DFT results

With DFT (PBE), we obtain for Sn substituting for As (next to 6 Zr) in HfZrAs2 (space group P-6m2) (1 in 16) a DOS near EF (about ±0.4 eV) of 0.346 states/eV per atom.